At the r2SCAN+rVV10//rev-vdW-DF2 level, the decomposition of adsorbed Al(N(CH3)2)F2 to adsorbed AlF2 and N(CH3)2 on aluminum-terminated Ni2Al3(10-11) (remark: this method puts whole depositions too far uphill) shows a reaction energy for separately adsorbed reactants and products of 0.51 eV.

According to HSE06-D3(BJ)//r2SCAN+rVV10, the etch step (*Ge)2(*SiF)SiF + F(g) → Si-F-Si, with the radical bridging the two atoms whose bond has parted (F• breaking the Si-Si dimer bond; Ge in place of two of the site's Si neighbours) on mono-F-terminated Si(100)-(2×1) (one F bonded to each dimer atom) (surface area of 1.18 nm² per cell) (remark: not checked against measurements; its electronic state is in doubt) has a reaction energy from the separated reactants to the product of -3.51 eV.